First-principles data

C6Br3I3 [No. 15] by vdW-DF-C09 (remark: doubtful: it includes the strain energy of another functional's geometry) → heat of formation 0.07 eV atom⁻¹